{"compound": "SrCaHfTiO6", "space_group": "F-43m", "method": "r2SCAN meta-GGA", "remark": "signs depend on the cell's orientation", "nonlinear optical coefficient d14 [pm/V]": 0.31}
{"compound": "GaPOS₃", "space_group": "P1", "method": "r2SCAN meta-GGA", "remark": "signs depend on the cell's orientation", "nonlinear optical coefficient d13 [pm/V]": -2.82, "nonlinear optical coefficient d11 [pm/V]": -2.15, "nonlinear optical coefficient d16 [pm/V]": 0.56, "nonlinear optical coefficient d33 [pm/V]": 0.46}
{"compound": "ordered Sc₀.₁₂₅Al₀.₈₇₅N", "space_group": "Cm", "method": "r2SCAN meta-GGA", "remark": "signs depend on the cell's orientation", "nonlinear optical coefficient d32 [pm/V]": 3.09, "nonlinear optical coefficient d33 [pm/V]": -2.99, "nonlinear optical coefficient d13 [pm/V]": -1.92, "nonlinear optical coefficient d12 [pm/V]": -1.91, "nonlinear optical coefficient d11 [pm/V]": -0.71, "nonlinear optical coefficient d31 [pm/V]": -0.15}
{"compound": "Li₄Ta₃NbO₁₂", "space_group": "R3", "method": "r2SCAN meta-GGA", "remark": "signs depend on the cell's orientation", "nonlinear optical coefficient d33 [pm/V]": 16.4, "nonlinear optical coefficient d31 [pm/V]": 3.45, "nonlinear optical coefficient d11 [pm/V]": -0.22, "nonlinear optical coefficient d22 [pm/V]": 0.17}
{"compound": "TaRhSn", "space_group": "F4̄3m", "method": "r2SCAN meta-GGA", "remark": "signs depend on the cell's orientation", "nonlinear optical coefficient d14 [pm/V]": 81.4}
{"compound": "CdZn₄Te₄Se", "space_group": "Imm2", "method": "r2SCAN meta-GGA", "remark": "signs depend on the cell's orientation", "nonlinear optical coefficient d31 [pm/V]": -51.4, "nonlinear optical coefficient d32 [pm/V]": 47.9, "nonlinear optical coefficient d33 [pm/V]": -0.80}
{"compound": "gallium orthovanadate", "space_group": "Pnc2", "method": "r2SCAN meta-GGA", "remark": "signs depend on the cell's orientation", "nonlinear optical coefficient d33 [pm/V]": -23.9, "nonlinear optical coefficient d32 [pm/V]": -18.1, "nonlinear optical coefficient d31 [pm/V]": -11.7}
{"compound": "CuCdAlTe₃", "space_group": "Cm", "method": "r2SCAN meta-GGA", "remark": "signs depend on the cell's orientation", "nonlinear optical coefficient d11 [pm/V]": 76.2, "nonlinear optical coefficient d33 [pm/V]": -52.8, "nonlinear optical coefficient d13 [pm/V]": -40.6, "nonlinear optical coefficient d12 [pm/V]": -36.5, "nonlinear optical coefficient d32 [pm/V]": 28.1, "nonlinear optical coefficient d31 [pm/V]": -3.35}